Computed values

## Hf1 Ni2 Si2 [I4/mmm, no. 139], Pd_Si center, 25% Pd
LAK results
electronic DOS in a window of about ±0.4 eV centered on the Fermi energy: 0.681 states/eV per atom

## Co4 Cr1 (001) [I4/m, no. 87], 3.4 Å film
HSE06 results
theoretical bandgap: 0.00 eV

## Ag3In4Sn [P3m1], Sb substituting for Sn, 1 in 4
HSE06 results
remark: doubtful: the cells may differ in a second way, such as a distortion that only some of them made, so their differences needn't come from the stated change
electronic DOS in a window of about ±0.4 eV centered on the Fermi energy: 0.332 states/eV per atom

## Al4 As4 Cd1 Se1 (11-20) [R3m, no. 160], 8.1 Å film
r²SCAN results
theoretical bandgap: 1.76 eV

## B1 InN, neutral F_i center, 32-atom cell, from the pure elements
N12 results
remark: doubtful: it includes the strain energy of another functional's geometry
formation enthalpy: 0.95 eV

## Cu3 Mg1 O4 [Pm-3m, no. 221]
WC results
remark: doubtful: it includes the strain energy of another functional's geometry
energy relative to the composition-weighted average of MgO and CuO in their Fm-3m forms: -24.50 meV per atom

## TiRu2Ni2Al3 [Cm], Mo substituting for Ti, 1 in 4
r2SCAN+rVV10+SOC results
ΔE_sub: 2.31 eV

## Co1 Pt3 Se6 [R-3, no. 148]
PBEsol results
θ_D from elastic constants: 200.7 K

## Ba1 Cu2 O2 [I41/amd, no. 141], Br_O center, 1 in 12
PBEsol results
remark: doubtful: the moment doesn't fit the electron count, so bands are partly filled on this k-mesh
net spin magnetic moment per cell: 0.723 μB
maximum spin magnetic moment on a single atom: 0.100 μB

## Co1 H2 O2 [P-3m1, no. 164], two-dimensional (2D) nanosheet, 3 layers
r2SCAN+rVV10+SOC results
remark: doubtful
work function φ: 1.82 eV

## K2P3 [Fddd], neutral P vacancy (site 1 of 2), 40-atom cell
TPSSh results
theoretical E_LUMO − E_HOMO: 0.864 eV
net spin magnetic moment per cell: 1 μB
maximum spin magnetic moment on a single atom: 0.150 μB

## α-cristobalite GeO2 (101) [P41212, no. 92], 8.2 Å film
r²SCAN results
specific surface energy: 0.66 J m⁻²

## Cu3 Fe1 Zr4 (110) [P4/mmm, no. 123], 6.8 Å film
PBEsol results
specific surface energy: 1.79 J m⁻²

## Al1 In2 Sb3 (010) [Imm2, no. 44], 6.8 Å film
PET-MAD-S 1.6 (machine-learned potential) results
specific surface energy: 0.50 J m⁻²

## BaSr8Ca4 [I4/m], (100) surface, 22.1 Å film
HSE03 results
remark: doubtful: it includes the strain energy of another functional's geometry
specific surface energy: 0.41 J m⁻²

## Cl1 Sb1 Se1 [P3m1, no. 156], two-dimensional (2D) nanosheet, 3 layers
HSE12 results
theoretical bandgap: 0.43 eV